[DFT (r2SCAN)] a Ge dangling bond (backed by three Ge) with added H near the interface of Al2O3 on Ge(001), 0.5 Å into the Ge from interface 2, the lower (001) face of Ge against Al2O3 (remark: one site in one model; shallow levels aren't counted; a lower structure may be missing): thermodynamically stable charge state across the entire band gap of Ge = 0.00 e
[TASK] a Ge dangling bond (backed by three Ge) near the interface of HfO2 on Ge(001), 0.6 Å into the Ge from interface 2, the lower (001) face of Ge against HfO2 (remark: one site in one model; shallow levels aren't counted): thermodynamically stable charge state across the entire band gap of Ge = -1 e
[hybrid DFT (HSE06)] Ge dangling bond (backed by three O) with added F near the interface of nitrided GeO2 on Ge(001), z = 5.1 Å into amorphous GeO2, with z = 0 at interface 1 (remark: one site in one model; shallow levels aren't counted; a lower structure may be missing): thermodynamically stable charge state across the entire band gap of Ge = 0.00 e